MgBi2S4 (001) in #12, S-terminated, with Bi beneath, from the bulk band edges
functional: HSE06 hybrid DFT
ionization energy: 5.7 eV

SnCsSe3 (100) in #2, Se-terminated, with CsSnSe beneath, from the bulk band edges
functional: r2SCAN+rVV10
ionization energy: 5.4 eV

HfCu2Sr2S5 (10-1) in #12, Cu-terminated, with S beneath, from the bulk band edges
functional: HSE06 hybrid DFT
ionization energy: 5.2 eV

AlCuGeSe4 (110) in #82, terminated by a half layer of AlSe2, with Se beneath, from the bulk band edges
functional: r2SCAN meta-GGA
ionization energy: 5.9 eV

CdHgTe2 (01-18) in #160, CdHgTe2-terminated, with CdHgTe2 beneath, from the bulk band edges
functional: r2SCAN+rVV10
ionization energy: 5.2 eV

As2Te2S (10-14) in #166, As-terminated, with Te beneath, from the bulk band edges
functional: HSE06 hybrid DFT
ionization energy: 5.2 eV

ZnCd3S4 (100) in #215, terminated by a half layer of Cd, with 2 S beneath, from the bulk band edges
functional: HSE06 hybrid DFT
ionization energy: 6.1 eV

Mg7NiO8 in P4/mmm, (001) surface, ending in MgNiO2 over Mg2O2, from the bulk band edges
functional: HSE06 hybrid DFT
ionization energy: 6.0 eV

InAg2BS4 (110) in #82, AgBS2-terminated, with S beneath, from the bulk band edges
functional: r2SCAN meta-GGA
ionization energy: 6.0 eV

K6Si2OS6 (010) in #14, K-terminated, with S and K beneath, from the bulk band edges
functional: HSE06 hybrid DFT
ionization energy: 4.3 eV

ilmenite-type MnCoO3 (10-14), O-terminated, with 2 O beneath, from the bulk band edges
functional: r2SCAN+U
ionization energy: 6.8 eV

SrTiP2O8 (100) in #12, O-terminated, with O beneath, from the bulk band edges
functional: r2SCAN meta-GGA
ionization energy: 9.6 eV